Calculated properties

HSE run on Sc–VO pair (threefold O site) in 4-nm-thick HfO₂ on 3.45-nm-thick SiO₂ finished: Eb = 0.912 eV